Calculated properties

1. reaction intermediate for In–O bond cleavage by F⁻ in InCl₂(H₂O)-OIn(OH)₂(H₂O) (In₂O₃ cluster model) in aqueous solution, 3 further explicit waters, etchant at 1 mol/L, a path on which the metal first binds the new group; at this point: with the bond whole and a new group other than water on the metal: ωB97M-V/SMD//B3LYP-D4 Wiberg bond index of the In–O bond to the leaving group 0.35, partial charge on the central In from IAO population analysis 1.34 e, IAO charge on the leaving O -0.91 e, Wiberg bond index of the newly formed In–F bond 0.35
2. transition state 2 of the aqueous-phase InCl₂(H₂O)-OIn(OH)₂(H₂O) + HF reaction (In–O scission, cluster model of In₂O₃), 3 further explicit waters, etchant at 1 mol/L, a path on which the metal first binds the new group; at this point: In-O breaks: ωB97M-V/SMD//B3LYP-D4 Wiberg bond index of the In–O bond to the leaving group 0.06, partial charge on the central In from IAO population analysis 1.35 e, IAO charge on the leaving O -0.90 e